Calculated properties

We ran r2SCAN+U on NiAl3O6 (R3) and found that its atomic volume is 8.7 Å3/atom.
We ran DFT-r2SCAN on tetragonal GaMn2Mg (I4/mmm, tetragonal) and found that its atomic volume is 15.7 Å3/atom.